{"formula": "clean InP(110) slab", "case": "reaction In(CH3)3(g) → In(CH3)2* + CH3* (dissociative adsorption; In(CH3)2 goes to the P atom and CH3 to the In atom) at two top atoms that face each other across a trough (bare In and bare P), simulation cell of area 1.47 nm²", "xc": "r²SCAN+rVV10", "remark": "the saddle covers only a later part of the step; the saddle may be that of another motion", "TS bond length of the new In-P bond [Å]": 2.57, "TS bond length of the new C-In bond [Å]": 2.20, "saddle-point distance R(In···C) of the bond broken in the reaction [Å]": 3.71}